Computed values

crystal; symmetry; theory; calculated E_g [eV]
orthorhombic Nb2Ta; No. 65; HISS+SOC; 0.00